First-principles data

With optB88-vdW//r²SCAN+rVV10, we obtain for the reaction CoCp2 → Co(C5H5)* + C5H5* (CoCp2 = bis(cyclopentadienyl)cobalt) at a full inhibitor layer of butanethiol (bound by BuSH → C4H9S* + ½ H2; 5.7 per nm²), less one molecule per cell, on bare Ru(0001) (1.57 nm² cell) (remark: not checked against measurements; from a constrained structure, not a true saddle; the true top may be higher) a transition-state energy relative to the separated reactants of 1.14 eV, an activation barrier from the adsorbed state of 1.81 eV and a shift of the transition-state energy by the inhibitor, inhibited less uninhibited surface, each at its best site of 2.13 eV. Calculations on the reaction Ta(NMe2)5 → Ta(NMe2)4* + NMe2* (Ta(NMe2)5 = pentakis(dimethylamido)tantalum) at a full inhibitor layer of butanethiol (bound by BuSH → C4H9S* + ½ H2; 6.1 per nm²), less one molecule per cell, on pristine W(110) (1.48 nm² of surface per supercell) with r²SCAN+rVV10 (remark: not checked against measurements; from a constrained structure, not a true saddle; the inhibitors move aside, over an unknown barrier; the reference layer relaxed to a lower form) yield a transition-state energy relative to the separated reactants of 6.94 eV, an activation barrier from the adsorbed state of 7.61 eV and a shift of the transition-state energy by the inhibitor, inhibited less uninhibited surface, each at its best site of 9.49 eV. With rev-vdW-DF2//r²SCAN+rVV10, we obtain for the reaction Ru(EtCp)(NC4H4) → C11H12NRu* + H* (by C-H scission, on the surface's metal atoms; Ru(EtCp)(NC4H4) = (ethylcyclopentadienyl)(pyrrolyl)ruthenium) at a full inhibitor layer of butanethiol (bound by BuSH → C4H9S* + ½ H2; 5.6 per nm²), less one molecule per cell, on bare TiN(100) (1.78 nm² cell) (remark: not checked against measurements; from a constrained structure, not a true saddle; the reference layer relaxed to a lower form) a transition-state energy relative to the separated reactants of 4.14 eV, an activation barrier from the adsorbed state of 4.62 eV and a shift of the transition-state energy by the inhibitor, inhibited less uninhibited surface, each at its best site of 4.42 eV. With HSE06-D3(BJ)//r²SCAN+rVV10, we obtain for the reaction C11H19O2* + H2O → Hthd + OH* at a full inhibitor layer of 2,2,6,6-tetramethyl-3,5-heptanedione (enol) (bound by Hthd + NH2* → C11H19O2* + NH3; 1.7 per nm²) on non-crystalline Si3N4 with 4.3 surface NH2 and 4.3 surface NH per square nanometer (1.16 nm² of surface per supercell) (remark: r2SCAN+rVV10 missed its lab check on layers' densities and losses; its edge-sharing tetrahedra may be unusually reactive; one patch of a glass that a learned potential made; the slab has a lower form) a transition-state energy relative to the separated reactants of 0.66 eV and a reaction energy between isolated reactants and isolated products of 0.18 eV. Calculations on the reaction O-H* + HfCpCl3 → O-Hf(C5H5)Cl2* + HCl (HfCpCl3 = trichloro(cyclopentadienyl)hafnium) at a full inhibitor layer of aniline (bound by aniline + OH* → C6H6N* + H2O; 4.2 per nm²), less one molecule per cell, on OH-terminated amorphous HfO2 (6.7 OH nm⁻²) (1.19 nm² of surface per supercell) with rev-vdW-DF2//r²SCAN+rVV10 (remark: not checked against measurements; from a constrained structure, not a true saddle; one patch of a glass that a learned potential made; the true top may be higher) yield a transition-state energy relative to the separated reactants of 0.47 eV, an activation barrier from the adsorbed state of 1.10 eV and a shift of the transition-state energy by the inhibitor, inhibited less uninhibited surface, each at its best site of 1.42 eV. With r²SCAN+rVV10, we obtain for the reaction O-[C10H23Si]* + Ru(EtCp)2 → O-Ru(EtCp)* + [C10H23Si]EtCp (Ru(EtCp)2 = bis(ethylcyclopentadienyl)ruthenium) at a full inhibitor layer of (dimethylamino)dimethyl(octyl)silane (bound by SiMe2(nOct)(NMe2) + H* → SiC10H23* + C2H7N; 2.8 per nm²), less one molecule per cell, on OH-terminated amorphous SiO2 (4.1 OH nm⁻²) (1.45 nm² of surface per supercell) (remark: not checked against measurements; from a constrained structure, not a true saddle; one patch of a glass that a learned potential made; the reference layer relaxed to a lower form; the slab has a lower form) a transition-state energy relative to the separated reactants of 4.68 eV and an activation barrier from the adsorbed state of 5.51 eV. Calculations on the reaction CoCp(CO)2 → C7H4CoO2* + H* (by C-H scission; CoCp(CO)2 = dicarbonyl(cyclopentadienyl)cobalt) on bare Cu(111) (0.88 nm² cell) with optB88-vdW//r²SCAN+rVV10 (remark: r2SCAN+rVV10 missed its lab check on barriers) yield a transition-state energy relative to the separated reactants of 0.46 eV. With r²SCAN+rVV10, we obtain for the reaction Ru(EtCp)2 → C14H17Ru* + H* (by C-H scission, on the surface's metal atoms; Ru(EtCp)2 = bis(ethylcyclopentadienyl)ruthenium) at a full inhibitor layer of (dimethylamino)trimethylsilane (bound by SiMe3(NMe2) → SiC3H9* + C2H6N*; 1.1 per nm²), less one molecule per cell, on Mo(110), with half a layer of O in threefold hollows (2×1) (1.82 nm² cell) (remark: not checked against measurements) a transition-state energy relative to the separated reactants of -0.31 eV, an activation barrier from the adsorbed state of 0.81 eV, a shift of the transition-state energy by the inhibitor, inhibited less uninhibited surface, each at its best site of 0.12 eV and an energy of the adsorbed products relative to the separated reactants of -1.15 eV. With rev-vdW-DF2//r²SCAN+rVV10, we obtain for the reaction [C6H5N]H* + Hf(NMe2)4 → [C6H5N]Hf(NMe2)3* + HNMe2 (Hf(NMe2)4 = tetrakis(dimethylamido)hafnium) at a full inhibitor layer of aniline (bound by aniline → C6H6N* + H*; 3.6 per nm²), less one molecule per cell, on pristine Si–Co–Si trilayer-terminated CoSi2(111) (1.10 nm² of surface per supercell) (remark: not checked against measurements; an unconfirmed saddle; the true top may be higher) a transition-state energy relative to the separated reactants of -0.13 eV and an activation barrier from the adsorbed state of 0.69 eV. With r²SCAN+rVV10, we obtain for the reaction O-H* + MoO2Cl2 → O-MoO2Cl* + HCl at a full inhibitor layer of acetylacetone (enol) (bound by Hacac + OH* → C5H7O2* + H2O; 2.8 per nm²) on wurtzite CoO(0001) with 5.7 bridging OH per nm² (a model of native cobalt oxide) (1.40 nm² of surface per supercell) (remark: not checked against measurements; from a constrained structure, not a true saddle; the top may be a constrained point on the way into the layer; the true top may be higher) a transition-state energy relative to the separated reactants of -0.81 eV, an activation barrier from the adsorbed state of 1.73 eV and a shift of the transition-state energy by the inhibitor, inhibited less uninhibited surface, each at its best site of 0.83 eV. With rev-vdW-DF2//r²SCAN+rVV10, we obtain for the reaction Ru(tmm)(CO)3 → C7H5O3Ru* + H* (by C-H scission; Ru(tmm)(CO)3 = tricarbonyl(trimethylenemethane)ruthenium) at a full inhibitor layer of (dimethylamino)trimethylsilane (bound by SiMe3(NMe2) → SiC5H14N* + ½ H2; 1.9 per nm²), less one molecule per cell, on pristine Ir(111) (1.59 nm² of surface per supercell) (remark: not checked against measurements; other bonds change too) a transition-state energy relative to the separated reactants of -3.11 eV, a shift of the transition-state energy by the inhibitor, inhibited less uninhibited surface, each at its best site of -0.83 eV and an energy of the adsorbed products relative to the separated reactants of -3.52 eV. Calculations on the reaction O-H* + AlMe2(OiPr) → O-AlMe2* + iPrOH (AlMe2(OiPr) = isopropoxodimethylaluminium) at a full inhibitor layer of (dimethylamino)trimethylsilane (bound by SiMe3(NMe2) + H* → SiC3H9* + C2H7N; 2.7 per nm²) on OH-terminated amorphous Al2O3 (7.2 OH nm⁻²) (1.11 nm² of surface per supercell) with ωB97M-V//r²SCAN+rVV10 (remark: not checked against measurements; one patch of a glass that a learned potential made; the slab has a lower form; the top may be a constrained point on the way into the layer) yield a transition-state energy relative to the separated reactants of -0.34 eV, an activation barrier from the adsorbed state of 1.10 eV and a shift of the transition-state energy by the inhibitor, inhibited less uninhibited surface, each at its best site of 1.99 eV. Calculations on the reaction [C2H3O2]* + Ta(NMe2)5 → NMe2* + [C2H3O2]Ta(NMe2)4* (Ta(NMe2)5 = pentakis(dimethylamido)tantalum) at a full inhibitor layer of acetic acid (bound by AcOH → C2H3O2* + ½ H2; 5.2 per nm²), less one molecule per cell, on pristine cubic TaN(100), distorted (1.54 nm² of surface per supercell) with rev-vdW-DF2//r²SCAN+rVV10 (remark: not checked against measurements; from a constrained structure, not a true saddle; its electronic state is in doubt; the ideal slab's distortion is peculiar to this cell) yield a transition-state energy relative to the separated reactants of 2.30 eV and an activation barrier from the adsorbed state of 3.23 eV. With HSE06-D3(BJ)//r²SCAN+rVV10, we obtain for the reaction Ru(EtCp)2 → C14H17Ru* + H* (by C-H scission; Ru(EtCp)2 = bis(ethylcyclopentadienyl)ruthenium) at a full inhibitor layer of bis(dimethylamino)dimethylsilane (bound by SiMe2(NMe2)2 + H* → SiC4H12N* + C2H7N; 2.0 per nm²), less one molecule per cell, on amorphous MoO3 surface bearing 4.1 OH groups per square nanometer, a model of the native oxide on Mo metal (1.46 nm² of surface per supercell) (remark: not checked against measurements; from a constrained structure, not a true saddle; one patch of a glass that a learned potential made) a transition-state energy relative to the separated reactants of 0.11 eV and a shift of the transition-state energy by the inhibitor, inhibited less uninhibited surface, each at its best site of 0.11 eV. Calculations on the reaction [C4H9S]* + MoCl5 → Cl* + [C4H9S]MoCl4 at a full inhibitor layer of butanethiol (bound by BuSH + OH* → C4H9S* + H2O; 3.1 per nm²), less one molecule per cell, on OH-terminated amorphous Ta2O5 (4.7 OH nm⁻²) (1.27 nm² of surface per supercell) with rev-vdW-DF2//r²SCAN+rVV10 (remark: not checked against measurements; one patch of a glass that a learned potential made; the slab has a lower form) yield a transition-state energy relative to the separated reactants of -1.26 eV, an activation barrier from the adsorbed state of 0.12 eV, an energy of the adsorbed products relative to the separated reactants of -1.32 eV and a reaction energy between isolated reactants and isolated products of -0.61 eV.